ferroelectric Pca2_1 HfO2(001) film sandwiched between W(110) electrodes under short-circuit conditions, 8 cation planes thick, bcc W strained to fit the film, abrupt single-domain model, polarization counted from cubic fluorite, with 1 O removed for each outermost cation at its top interface; LDA on r²SCAN+rVV10 geometries (remark: not checked against measurements); change in mean electron barrier of both interfaces on polarization reversal (Pup − P_down): -0.75 eV; ΔE (Pup state minus P_down state): 0.47 J/m^2